DFT results

Calculations on the band of the bend of CH bonded to two C and Ru (mixed with the C-C stretch of CH bonded to two C and Ru; the 3rd highest in wavenumber of 5 such; 2 modes per cell) at the reacting site before the step O-Ru(C5H5)* + H2O + H2O → O-Ru(OH)* + CpH + H2O (earlier: RuCp2 binds at O-H and loses Cp as CpH) on α-cristobalite SiO2(101) with 4.9 single silanols per nm² (1.6 nm² cell) with rev-vdW-DF2 (remark: not checked against measurements) yield an infrared intensity (per cell, field normal to the surface) of 1.6 km/mol.
With PBEsol, we obtain for the band of the Si-H stretch of SiH bonded to three Si (one mode per cell) at the reacting site after the step SiHCl3(g) → SiCl3* + H* (at the two atoms of one dimer (bare Si and bare Si)) on bare Si(001)-2×1 (2.4 nm² surface cell) (remark: not checked against measurements; the product may have lower forms) an infrared intensity (per cell, field normal to the surface) of 6.3 km/mol.